Calculated properties

Compound, Case, Method, Remark, Result
aqueous-phase silicon–oxygen bond cleavage by H3PO4 in hydrogen silsesquioxane modeled as the SiH2(OSiH3)–OSiH3 cluster, "associative attack at 1 molar etchant, with 3 more water molecules included explicitly", PBE0-D3(BJ)/SMD//B3LYP-D4, "this method missed its lab check; in ωB97M-V/SMD it lies below a neighboring minimum, so is no barrier from that side", "Gibbs energy of the third transition state relative to the separated reactants (Si-O breaks, 25 °C) 54.5 kJ/mol"
the aqueous cleavage of the Si-Ge bond of Si(OSiH3)3-GeH3 (a cluster model of SiGe under its native oxide) by HF, "3 further explicit waters, etchant at 1 mol/L, associative path", LC-ωPBE-D3(BJ)/SMD//B3LYP-D4, "this method missed its lab check; in ωB97M-V/SMD it lies below a neighboring minimum, so is no barrier from that side", "Gibbs energy of the third transition state relative to the separated reactants (H transfer, 25 °C) 46.7 kJ/mol"